Simulation summary

1. Ta₂SiB (P6₃/mmc, no. 194), lattice parameters set to Ta₂GaB values: HISS+SOC computed band gap 0.00 eV
2. InTi₃Ag₂ (P4/mmm, no. 123): r2SCAN meta-GGA computed band gap 0.00 eV
3. HfAuAl (P-62m): optPBE-vdW computed band gap 0.00 eV
4. NiCu2 (P-3m1), +2.25% uniaxial strain along [11-20]: HSE06 hybrid DFT computed band gap 0.00 eV
5. rock salt lead monoselenide (Fm-3m, no. 225): HSE06 hybrid DFT computed band gap 0.91 eV [expt.: band gap 0.26 eV (NaCl type, at L)]
6. W₂AlGaS₈ (Cm, no. 8), under +6.75% shear between [010] and [100]: r2SCAN+SOC (remark: doubtful: the gap is so narrow that the bands may be crossed or inverted) computed band gap 0.11 eV
7. Mg₂Cd (C2/c, no. 15): HSE06 hybrid DFT computed band gap 0.00 eV
8. AlBNP (Pmc2₁, no. 26), biaxially strained by +1.5% in the (100) plane: PBE0 computed band gap 2.24 eV
9. FeRhSi₂ (P4/mmm, no. 123), lattice parameters set to FeCoSi₂ values: r2SCAN+SOC computed band gap 0.00 eV
10. diyttrium triselenide (P-3m1, no. 164): HSE12 computed band gap 2.03 eV
11. SiGe (P-6m2): GFN1-xTB (tight binding) computed band gap 0.26 eV [expt.: Si0.5Ge0.5 (alloy, amorphous): optical gap 1.45 eV (film, hydrogenated a-Si,Ge:H, about 50 at.% Ge, glow discharge, Tauc plot)]
12. ScPdCdZn (F-43m, no. 216): HSE03+SOC computed band gap 0.00 eV
13. Na₂BiInSe₄ (P2/m, no. 10): HSE12s computed band gap 1.29 eV
14. BaRhGa (P4/nmm, no. 129): HSE06 hybrid DFT computed band gap 0.00 eV
15. BSi₂P (I-42d, no. 122), uniaxial [100] strain of -1.2%: HSE06 hybrid DFT computed band gap 0.93 eV
16. aluminium antimonide: HSE06 hybrid DFT computed band gap 1.78 eV [expt.: band gap 1.65 eV (zincblende)]
17. TiAlSi (P3₂12, no. 153): r2SCAN meta-GGA computed band gap 0.00 eV
18. AgAuBi2O4 (C2/m): DD-RSH-CAM+SOC computed band gap 2.53 eV
19. HfZrTi₂As₂ (I4mm, no. 107), at p = 2.5 GPa: DFT (PBEsol) computed band gap 0.00 eV
20. ZrTaMo2 (Fm-3m): DFT (PBEsol) computed band gap 0.00 eV
21. Zr₄AuZn₃ (P4/mmm, no. 123): HSE06 hybrid DFT computed band gap 0.00 eV
22. Ti₅VC₃ (P31m, no. 157): HSEsol computed band gap 0.00 eV
23. KHBr2 (R-3m), -3.6% uniaxial strain along [1-100]: HSE06 hybrid DFT computed band gap 5.60 eV
24. Mg₄CdZnO₆ (P-3m1, no. 164), uniaxial [0001] strain of -1.6%: DFT (PBEsol) computed band gap 2.30 eV